Computed values

| Crystal | Space group | System | Method | Result |
|---|---|---|---|---|
| delta-AuSn | - | uniaxial strain ∥ [0001]: -1.5% | AM05 | DOS within ~0.2 eV of E$_{F}$ 0.327 states/eV per atom; Fermi-surface average of v$_{F}$ 11.76 10⁵ m/s |
| MoOs3 | Pmmn | +1.5% biaxial strain in the (100) plane | hybrid DFT (HSE06) | DOS within ~0.2 eV of E$_{F}$ 0.619 states/eV per atom; strain energy per atom 15.48 meV/atom; mean in-plane stress (negative in compression) 11.29 GPa |
| FePdS$_{2}$ | P$\bar{6}$m2, No. 187 | uniaxial strain ∥ [0001]: -1% | DFT (PBEsol) | DOS within ~0.2 eV of E$_{F}$ 0.854 states/eV per atom; Fermi-surface average of v$_{F}$ 2.451 10⁵ m/s; spin polarisation near the Fermi level -24.71 %; max. atomic spin moment m$_{s}$ 0.889 Bohr magnetons; atomic orbital magnetic moment (most magnetic element) 0.051 Bohr magnetons; strain energy per atom 1.404 meV/atom |
| InPd$_{2}$Zr | P4/mmm, No. 123 | - | DFT (PBEsol) | DOS within ~0.2 eV of E$_{F}$ 0.602 states/eV per atom; Fermi-surface average of v$_{F}$ 3.690 10⁵ m/s; Voigt–Reuss–Hill shear modulus 33.51 GPa; VRH Young's modulus 92.42 GPa; c$_{11}$ 159.5 GPa; c$_{12}$ 129.5 GPa |